First-principles data

| Crystal | System | Theory | Remark | Result |
|---|---|---|---|---|
| amorphous SiO<sub>2</sub> with 4.1 OH/nm² | reaction O-H* + MoCl5 → O-MoCl4* + HCl at a full inhibitor layer of butyltrihydroxysilane (bound by Si(nBu)(OH)3 + H* → SiC4H11O2* + H2O; 2.8 per nm²), 1.45 nm² cell, gas at 10 Pa | transition-state theory on HSE06-D3(BJ)//r2SCAN+rVV10 | not checked against measurements; one patch of a glass that a learned potential made; the slab has a lower form; with estimated vibrations | log10[k(400 °C)/s⁻¹] for the adsorbed precursor state reacting -0.2 |
| W(110) (clean surface) | reaction Mo(MeCp)(CO)2(NO) → Mo(MeCp)(CO)(NO)* + CO* (Mo(MeCp)(CO)2(NO) = dicarbonyl(methylcyclopentadienyl)(nitrosyl)molybdenum) at a full inhibitor layer of acetic acid (bound by AcOH → C2H3O2* + ½ H2; 7.4 per nm²), less one molecule per cell,, 1.48 nm² cell, gas at 10 Pa | transition-state theory on optB88-vdW//r2SCAN+rVV10 | not checked against measurements; from a constrained structure, not a true saddle; other bonds change too; the inhibitors move aside, over an unknown barrier; the top may be a constrained point on the way into the layer; with estimated vibrations | log10[k(250 °C)/s⁻¹] for the adsorbed precursor state reacting -17.5 |
| a-Si<sub>3</sub>N<sub>4</sub> surface bearing 4.3 NH<sub>2</sub> groups and 4.3 NH groups per nm² | reaction N-H* + Hf(MeCp)2Me(OMe) → N-Hf(MeCp)2(OMe)* + CH4 (Hf(MeCp)2Me(OMe) = methoxo(methyl)bis(methylcyclopentadienyl)hafnium) at a full inhibitor layer of acetylacetone (enol) (bound by Hacac + NH2* → C5H7O2* + NH3; 3.4 per nm²), 1.16 nm² cell, gas at 10 Pa | transition-state theory on HSE06-D3(BJ)//r2SCAN+rVV10 | not checked against measurements; from a constrained structure, not a true saddle; its edge-sharing tetrahedra may be unusually reactive; one patch of a glass that a learned potential made; the slab has a lower form; with estimated vibrations | log10[k(250 °C)/s⁻¹] for the adsorbed precursor state reacting -66.2 |
| clean (100) surface of TiN | reaction Ru(tmm)(CO)3 → Ru(tmm)(CO)2* + CO* (Ru(tmm)(CO)3 = tricarbonyl(trimethylenemethane)ruthenium) at a full inhibitor layer of butanethiol (bound by BuSH → C4H9S* + ½ H2; 5.6 per nm²), 1.78 nm² cell, gas at 10 Pa | transition-state theory on rev-vdW-DF2//r2SCAN+rVV10 | not checked against measurements; from a constrained structure, not a true saddle; its electronic state is in doubt; the inhibitors move aside, over an unknown barrier; the reference layer relaxed to a lower form; with estimated vibrations | log10[k(250 °C)/s⁻¹] for the adsorbed precursor state reacting -45.8 |
| amorphous HfO<sub>2</sub> with 6.7 OH/nm² | reaction [CH3O3S]* + Hf(NMe2)4 → NMe2* + [CH3O3S]Hf(NMe2)3* (Hf(NMe2)4 = tetrakis(dimethylamido)hafnium) at a full inhibitor layer of methanesulfonic acid (bound by MeSO3H + OH* → CH3SO3* + H2O; 4.2 per nm²), 1.19 nm² cell, gas at 10 Pa | transition-state theory on rev-vdW-DF2//r2SCAN+rVV10 | not checked against measurements; from a constrained structure, not a true saddle; one patch of a glass that a learned potential made; the constraint may raise the top; with estimated vibrations | log10[k(250 °C)/s⁻¹] for the adsorbed precursor state reacting -7.0 |
| amorphous Ta<sub>2</sub>O<sub>5</sub> with 4.7 OH/nm² | reaction SiMe2(NMe2)2 → SiMe2(NMe2)* + NMe2* (SiMe2(NMe2)2 = bis(dimethylamino)dimethylsilane), 1.27 nm² cell, gas at 10 Pa | transition-state theory on HSE06-D3(BJ)//r2SCAN+rVV10 | r2SCAN+rVV10 missed its lab check on sticking probabilities; one patch of a glass that a learned potential made; the slab has a lower form; with estimated vibrations | log10[k(250 °C)/s⁻¹] for the adsorbed precursor state reacting 3.3 |
| Cu(111) (clean surface) | reaction [C5H4N]* + Hf(OtBu)4 → OtBu* + [C5H4N]Hf(OtBu)3* (Hf(OtBu)4 = tetrakis(tert-butoxo)hafnium) at a full inhibitor layer of pyridine (bound by pyridine → C5H4N* + ½ H2; 4.7 per nm²), less one molecule per cell,, 1.48 nm² cell, gas at 10 Pa | transition-state theory on rev-vdW-DF2//r2SCAN+rVV10 | not checked against measurements; a surface atom is drawn up, over an unknown barrier; from a constrained structure, not a true saddle; with estimated vibrations | log10[k(250 °C)/s⁻¹] for the adsorbed precursor state reacting -16.9 |
| Ru(0001) (clean surface) | reaction HfCp(NMe2)3 → Hf(C5H5)(NMe2)2* + NMe2* (HfCp(NMe2)3 = (cyclopentadienyl)tris(dimethylamido)hafnium) at a full inhibitor layer of ethanol (bound by EtOH → C2H5O* + ½ H2; 5.7 per nm²), 1.57 nm² cell, gas at 10 Pa | transition-state theory on optB88-vdW//r2SCAN+rVV10 | not checked against measurements; an unconfirmed saddle; includes a rearrangement of the surface; the inhibitors move aside, over an unknown barrier; with estimated vibrations | log10[k(250 °C)/s⁻¹] for the adsorbed precursor state reacting -7.4 |
| amorphous Al2O3 with 7.2 OH per nm² | reaction Hthd → thd* + H* (by O-H scission; Hthd = 2,2,6,6-tetramethyl-3,5-heptanedione (enol)), 2.22 nm² cell, gas at 10 Pa | transition-state theory on optB88-vdW//r2SCAN+rVV10 | r2SCAN+rVV10 missed its lab check on sticking probabilities; one patch of a glass that a learned potential made; the slab has a lower form; with estimated vibrations | log10[k(250 °C)/s⁻¹] for the adsorbed precursor state reacting 3.7 |
| amorphous TiO2 with 4.1 OH per nm² | reaction [C5H7O2]* + Hf(NMe2)4 → NMe2* + [C5H7O2]Hf(NMe2)3* (Hf(NMe2)4 = tetrakis(dimethylamido)hafnium) at a full inhibitor layer of acetylacetone (enol) (bound by Hacac + OH* → C5H7O2* + H2O; 2.0 per nm²), less one molecule per cell,, 1.46 nm² cell, gas at 10 Pa | transition-state theory on rev-vdW-DF2//r2SCAN+rVV10 | not checked against measurements; from a constrained structure, not a true saddle; one patch of a glass that a learned potential made; with estimated vibrations | log10[k(250 °C)/s⁻¹] for the adsorbed precursor state reacting -1.4 |
| Mo(110) (clean surface) | reaction Ru(EtCp)2 → Ru(EtCp)* + EtCp* (Ru(EtCp)2 = bis(ethylcyclopentadienyl)ruthenium) at a full inhibitor layer of ethanol (bound by EtOH → C2H5O* + ½ H2; 5.9 per nm²), less one molecule per cell,, 1.54 nm² cell, gas at 10 Pa | transition-state theory on rev-vdW-DF2//r2SCAN+rVV10 | not checked against measurements; a spectator ligand has slipped on or left its metal; from a constrained structure, not a true saddle; the reference layer relaxed to a lower form; the top may be a constrained point on the way into the layer; with estimated vibrations | log10[k(250 °C)/s⁻¹] for the adsorbed precursor state reacting -8.1 |
| a-Si<sub>2</sub>N<sub>2</sub>O with mixed termination (1.7 NH<sub>2</sub> + 3.4 OH + 3.4 NH per nm²) | reaction N-H* + HfCl4 → N-HfCl3* + HCl, 1.18 nm² cell, gas at 10 Pa | transition-state theory on optB88-vdW//r2SCAN+rVV10 | r2SCAN+rVV10 missed its lab check on sticking probabilities; a lower path may exist; includes a surface proton's move; its edge-sharing tetrahedra may be unusually reactive; one patch of a glass that a learned potential made; the slab has a lower form; with estimated vibrations | log10[k(250 °C)/s⁻¹] for the adsorbed precursor state reacting -2.9 |
| dimerized (100) face of Si<sub>0.5</sub>Ge<sub>0.5</sub> (2×1 reconstruction, every dimer atom singly Cl-terminated) | reaction GeH4 → GeH3* + H*, 1.22 nm² cell, gas at 10 Pa | transition-state theory on HSE06-D3(BJ)//r2SCAN+rVV10 | r2SCAN+rVV10 missed its lab check on sticking probabilities; one random arrangement of the alloy; with estimated vibrations | log10[k(250 °C)/s⁻¹] for the adsorbed precursor state reacting -5.8 |